{"compound": "La2MgNi2Al3", "space_group": "Cm", "method": "r2SCAN meta-GGA", "ρλ product along the least favorable axis [×10⁻¹⁶ Ω m²]": 25.1}
{"compound": "Zr6PdBi2", "space_group": "P-62m", "method": "r2SCAN meta-GGA", "N(E_F) [per eV per atom]": 0.65}